First-principles data

## otherwise H-covered Si(110), band of the Sn-H stretch of SnH3 bonded to Si (one mode per cell) at the reacting site after the step SnH4(g) → SnH3* + H* (at two bonded surface atoms (bare Si and bare Si)), 1.3 nm² cell
PBEsol results
remark: the product may have lower forms
average length of the stretching bonds: 1.712 angstrom

## Σ3 (112)[1-10] symmetric tilt grain boundary in L1₂ Al3Sc with Mn at the Al site, solute coverage 0.61 atoms/nm²
r2SCAN results
shortest manganese-aluminum distance: 2.77 angstrom
shortest manganese-scandium distance: 2.90 angstrom
QTAIM (Bader) atomic charge of the Mn solute: -0.06 e
extra boundary-normal displacement of the grains compared with the clean boundary (positive = expansion): -0.01 angstrom
manganese solute magnetic moment: 3.84 Bohr magnetons

## isolated Co adatom on graphene under 3% biaxial tensile strain
transition-state theory on rev-vdW-DF2 with r2SCAN+rVV10's prefactor results
remark: the same calculation in r2SCAN+rVV10 missed its lab check on barriers
k_hop per path along the easiest direction (T = 25 °C): 57000 s⁻¹
k_hop per path along the easiest direction (T = 100 °C): 2.7e+06 s⁻¹
k_hop per path along the easiest direction (T = 250 °C): 2.2e+08 s⁻¹
k_hop per path along the easiest direction (T = 400 °C): 2.6e+09 s⁻¹

## hydroxylated α-Al2O3(0001) surface with 15.3 bridging OH groups per nm², C atom (in C13H17HfO; bonded to H and 2 C; one of 3 alike) of the adsorbed product of the step O-H* + Hf(MeCp)2Me(OMe) → O-Hf(MeCp)2(OMe)* + CH4, coverage 0.73 × 10¹⁴ cm⁻²
HSE06 ΔSCF on r2SCAN+rVV10 geometries results
remark: not checked against measurements; the product may have lower forms
core-level C 1s binding-energy shift (relative to C bonded to H, 2 C and Hf in gaseous Hf(MeCp)2Me(OMe), a mean over 4 such atoms): -2.67 eV

## α-cristobalite SiO2(101) surface with 4.9 single silanol groups per nm², band of the Ga-O stretch of O bonded to Ga and Hf (the higher in wavenumber of 2 such; one mode per cell) at the reacting site after the step Hf-O-H* + GaMe3 → Hf-O-GaMe2* + CH4 (earlier: HfCl4 binds at O-H and loses Cl as HCl, then H2O replaces the grafted group's Cl with OH, releasing HCl (three times)), lateral cell size 1.6 nm²
r2SCAN+rVV10 results
remark: the product may have lower forms
average length of the stretching bonds: 1.917 angstrom
bond-projected interatomic force constant in Cartesian coordinates: 8.7 eV/Å²
relative weight of the specified vibration in the band: 47 %

## beta-Ga2O3 in C2/m, Ta on Ga's site, charge +1, spin 1/2, on the Ga site with 6 O at a mean 2.00 Å, about Cs symmetry, nucleus: Ga with 6 O at 1.91 to 2.08 Å, 3.14 Å from the atom with the most spin, mean of 2 alike
r2SCAN on HSE06 geometries results
remark: sensitive to the k-mesh; the isotropic part lacks core polarization; in a test radical the isotropic part was over 25% off the all-electron value
A_iso(⁶⁹Ga): 437 MHz
dipolar hyperfine coupling T(⁶⁹Ga) (A∥ = A_iso + 2T): 2.69 MHz

## wurtzite AlN in P63mc, O_N-Ge_Al, charge -1, spin 1/2, about C1 symmetry, nucleus: Al with 1 O at 1.84 Å and 3 N at 1.90 to 1.96 Å, 2.77 Å from the atom with the most spin
HSE06 results
remark: this charge is never the stable one; the sign means little, as η is near 1
²⁷Al nuclear quadrupole coupling constant (NQCC): -3.44 MHz
quadrupole asymmetry parameter: 0.94

## amorphous oxide of In and Zn in the atomic ratio 2:1, In atom (bonded to 6 O; 2.48 Å from the defect) at interstitial H (charge -1; as a hydroxyl; nearest metals In at 2.5 Å, Zn at 2.5 Å, In at 2.6 Å, In at 2.7 Å and In at 3.0 Å)
r2SCAN results
remark: not checked against measurements; a learned potential made the glass; it may ionize in a larger cell; metals trap two of the electrons, and in HSE06 such forms are almost never as stable as charge +1; without the cell's charged background, about 0.2 eV higher per unit of positive charge; with the core hole its sign may differ
initial-state contribution to the In 1s binding energy shift from the average over In atoms in the defect-free film: -0.03 eV
initial-state In 1s core-level shift (CLS) from the same atom's binding energy in the pristine structure: -0.20 eV

## amorphous InGaZnO4 with 6.9 OH per nm², loss peak (mostly the Si-H stretch of SiH2 bonded to N and O; the higher in wavenumber of 2 such) in the infrared difference spectrum (after less before, reacting groups only, field normal to the surface, 20 cm-1 line width) of the step O-H* + O-SiH2(NHtBu)* → (O)2SiH2* + tBuNH2 (earlier: SiH2(NHtBu)2 binds at O-H and loses NHtBu as tBuNH2), 1.2 nm² cell
r2SCAN+rVV10 results
remark: such values missed their lab check in r2SCAN+rVV10; one small patch, and a learned potential made the glass; the product may have lower forms
harmonic frequency: 2243 cm⁻¹

## m-ZrO2, O_i-Nb_Zr, charge -2, spin 1/2, about C1 symmetry, nucleus: O with 2 Zr at 2.03 to 2.13 Å and 1 Nb at 2.06 Å, 2.06 Å from the atom with the most spin
PBEsol on HSE06 geometries results
¹⁷O isotropic hyperfine coupling constant: 4.14 MHz
anisotropic part b of the ¹⁷O hyperfine interaction (A∥ = a_iso + 2b): -3.28 MHz
¹⁷O quadrupolar coupling constant CQ: -1.46 MHz
∫(ρ↑ − ρ↓) dV over the atom's Voronoi cell: 0.037 electrons

## H2O on CH2CHCH2-precovered Ir(111) (2.9 CH2CHCH2/nm²), simulation cell of 1.03 nm² in the surface plane
rev-vdW-DF2 results
remark: this method missed its lab check on clean surfaces
adsorption energy E_ads (negative = bound): -0.36 eV

## amorphous phase of In-Ga-Zn-O with 1:1:2 cation stoichiometry, O atom (bonded to 2 In and 2 Zn; 2.59 Å from the defect) at interstitial H (charge -1; as a hydroxyl; nearest metals Zn at 2.5 Å, Zn at 2.6 Å, Zn at 2.6 Å, Zn at 2.6 Å and In at 2.7 Å)
r2SCAN results
remark: such values missed their lab check; a learned potential made the glass; it may ionize in a larger cell; metals trap two of the electrons, and in HSE06 such forms are almost never as stable as charge +1; includes a lasting rearrangement of the glass
electric quadrupole coupling constant C_Q of the O-17 nucleus: 1.58 MHz
η (EFG): 0.37